With r2SCAN molecular dynamics, we obtain for the recoil ejection of SiCl from the surface of slab of Si(100)-(2×1) with each dimer atom capped by one H and 0.8 caps per nm² subsequently exchanged for Cl (recoil: 9.692 eV to whole SiCl, direction: outward normal, Si-Si bonds to surface: 3, depth of group's Si below highest atom: 1.94 Å, cell: 1.18 nm², temperature: 0 K, one trajectory) a net rise of the SiCl over the first 9.64 fs of 0.51 Å, a net rise of the SiCl over the first 20.01 fs of 1.02 Å, a net rise of the SiCl over the first 33.35 fs of 1.55 Å, a net rise of the SiCl over the first 48.57 fs of 2.05 Å, a net rise of the SiCl over the first 66.17 fs of 2.52 Å and a net rise of the SiCl over the first 88.17 fs of 3.02 Å.